compound	space group	case	functional	remark	charge-state transition level (0/1-) referenced to the VBM [eV]	pressure coefficient of ε(0/-1) − EV [meV/GPa]	pressure coefficient of EC − ε(0/-1) [meV/GPa]
wurtzite GaN	P63mc	Ru on Ga's site, in its lowest form at each charge	DD-r²SCAN	the spin is unsure; not checked against measurements	3.09	24	14